formula & space group & method & result \\
\hline
Sc₂Al & No. 194 & DFT (r2SCAN) & net magnetic moment 0.26 μB per atom \\
CoCd₁₅Sn₁₆As₂₄P₈ & No. 1 & r2SCAN+rVV10 & largest atomic moment 2.13 μB; magnetisation 0.00 T; lead of parallel spins over the best other order -5 meV per magnetic atom \\